crystal	system	functional	remark	result
Ti_Si at the (101) twin boundary in C54 TiSi2	one antisite atom per 0.80 nm², with a the shortest axis and c the longest	DFT-r2SCAN	not checked against measurements	impurity segregation energy at the most favourable site with respect to a substitutional lattice site in bulk TiSi2 (negative = exothermic) -0.68 eV
Sb substituting for Si at the coincidence interface of C54 TiSi2(001) with Si-terminated 3C-SiC(111)	solute density one per 0.59 nm², 3:7 coincidence cell, 10.7° rotation, SiC strained by 1.6% and 1%, cell setting with a shortest and c longest	RPBE	not checked against measurements; an idealized interface, with no sites tried inside the SiC	impurity segregation energy at the most favourable site with respect to a substitutional lattice site in bulk TiSi2 (negative = exothermic) -0.19 eV
S substituting for Ti at the coincidence interface of C54 TiSi2(001) with bcc Ta(110)	substituting for Ti 0.5 Å from the interface plane, one solute atom per 1.18 nm², matched at 6:15 surface cells, rotated by 10.7°, Ta strained by 1.6% and 0.2%, with a the shortest axis and c the longest	DFT-r2SCAN	not checked against measurements; an idealized interface, with no sites tried inside the Ta; the solute relaxes over 1 Å off that site	bulk-to-segregation-site energy difference for the solute, substitutional in bulk TiSi2 as reference (negative = exothermic segregation) -2.86 eV
Ti-site Mn at the coherently matched interface of TiSi2(001) (C54 structure) with SiO2(0001) (α-quartz, O termination)	substituting for Ti 1.3 Å from the interface plane, one solute atom per 0.59 nm², matched at 1:1 surface cells, rotated by 0.1°, SiO2 strained by -2.9% and -3.4%, with a the shortest axis and c the longest	DFT-r2SCAN	not checked against measurements; an idealized interface, with no sites tried inside the SiO2	bulk-to-segregation-site energy difference for the solute, substitutional in bulk TiSi2 as reference (negative = exothermic segregation) -0.46 eV